## a free-standing (112) film of 10 cation layers cut from anatase (I41/amd) TiO2, bare
PBEsol on r²SCAN+rVV10 geometries results
remark: not checked against measurements; these methods wrongly put other TiO2 phases below rutile
relative energy with respect to the bulk rutile phase (P42/mnm): 96.5 meV per cation
bulk energy difference ΔE (parent crystal minus P42/mnm rutile): -63.4 meV per cation